Computed values

Calculations on Ta3Te2 (I4/mmm) with rVV10 yield an elastic stiffness constant C33 of 66.55 GPa, an elastic stiffness constant C44 of 8.26 GPa and a VRH Poisson's ratio of 0.310. Calculations on the Mo-Pt compound MoPt3 (P63/mmc) with GGA-PBEsol yield an elastic stiffness constant C33 of 492.3 GPa, an elastic stiffness constant C44 of 89.60 GPa, a VRH Poisson's ratio of 0.331, a polycrystalline longitudinal elastic wave velocity vl of 4.873 km s⁻¹, a polycrystalline transverse sound velocity of 2.450 km s⁻¹ and a Debye characteristic temperature from elastic data of 331.6 K. With GGA-PBEsol, we obtain for the Mg-Pt-Ga compound MgPtGa3 (I4mm) an elastic stiffness constant C33 of 204.5 GPa, an elastic stiffness constant C44 of 28.89 GPa, a VRH Poisson's ratio of 0.337, a polycrystalline longitudinal elastic wave velocity vl of 3.974 km s⁻¹, a polycrystalline transverse sound velocity of 1.973 km s⁻¹ and a Debye characteristic temperature from elastic data of 253.8 K. With r²SCAN, we obtain for RuSn2 (I4/mcm) an elastic stiffness constant C33 of 218.6 GPa, an elastic stiffness constant C44 of 65.53 GPa, a VRH Poisson's ratio of 0.279, a polycrystalline longitudinal elastic wave velocity vl of 4.850 km s⁻¹, a polycrystalline transverse sound velocity of 2.684 km s⁻¹ and a Debye characteristic temperature from elastic data of 330.3 K. Calculations on the Ta-Nb-Mo compound Ta2NbMo5 (I4/mmm) with GGA-PBEsol yield an elastic stiffness constant C33 of 445.5 GPa, an elastic stiffness constant C44 of 91.79 GPa, a VRH Poisson's ratio of 0.312, a polycrystalline longitudinal elastic wave velocity vl of 5.732 km s⁻¹, a polycrystalline transverse sound velocity of 2.998 km s⁻¹ and a Debye characteristic temperature from elastic data of 395.8 K. Calculations on ordered BeGe0.5Si0.5As2 (I-4) with r²SCAN yield an elastic stiffness constant C33 of 142.6 GPa, an elastic stiffness constant C44 of 73.61 GPa, a VRH Poisson's ratio of 0.199, a polycrystalline longitudinal elastic wave velocity vl of 6.005 km s⁻¹, a polycrystalline transverse sound velocity of 3.681 km s⁻¹ and a Debye characteristic temperature from elastic data of 450.3 K. With GGA-PBEsol, we obtain for the Mg-Ir compound MgIr8 (I4/mmm) an elastic stiffness constant C33 of 541.2 GPa, an elastic stiffness constant C44 of 212.7 GPa, a VRH Poisson's ratio of 0.254, a polycrystalline longitudinal elastic wave velocity vl of 5.263 km s⁻¹, a polycrystalline transverse sound velocity of 3.024 km s⁻¹ and a Debye characteristic temperature from elastic data of 412.8 K. With rVV10, we obtain for the zirconium niobium sulfide Zr3NbS8 (R-3m) an elastic stiffness constant C33 of 43.16 GPa, an elastic stiffness constant C44 of 4.77 GPa and a VRH Poisson's ratio of 0.293. With GGA-PBEsol, we obtain for the Ru-Ir compound RuIr8 (I4/mmm) an elastic stiffness constant C33 of 643.9 GPa, an elastic stiffness constant C44 of 292.4 GPa, a VRH Poisson's ratio of 0.234, a polycrystalline longitudinal elastic wave velocity vl of 5.750 km s⁻¹, a polycrystalline transverse sound velocity of 3.389 km s⁻¹ and a Debye characteristic temperature from elastic data of 464.3 K. With BLYP, we obtain for the potassium lead tin arsenide K2PbSnAs2 (P3m1) an elastic stiffness constant C33 of 25.35 GPa, an elastic stiffness constant C44 of 9.02 GPa, a VRH Poisson's ratio of 0.244, a polycrystalline longitudinal elastic wave velocity vl of 2.787 km s⁻¹, a polycrystalline transverse sound velocity of 1.622 km s⁻¹ and a Debye characteristic temperature from elastic data of 162.2 K. With GGA-PBEsol, we obtain for the titanium molybdenum nitride TiMoN (P4/nmm) an elastic stiffness constant C33 of 474.7 GPa, an elastic stiffness constant C44 of 101.7 GPa, a VRH Poisson's ratio of 0.294, a polycrystalline longitudinal elastic wave velocity vl of 7.564 km s⁻¹, a polycrystalline transverse sound velocity of 4.089 km s⁻¹ and a Debye characteristic temperature from elastic data of 600.0 K. With r²SCAN, we obtain for the rhodium gallium sulfide Rh3Ga2S2 (R-3m) an elastic stiffness constant C33 of 188.1 GPa, an elastic stiffness constant C44 of 57.88 GPa, a VRH Poisson's ratio of 0.286, a polycrystalline longitudinal elastic wave velocity vl of 5.205 km s⁻¹, a polycrystalline transverse sound velocity of 2.851 km s⁻¹ and a Debye characteristic temperature from elastic data of 376.0 K.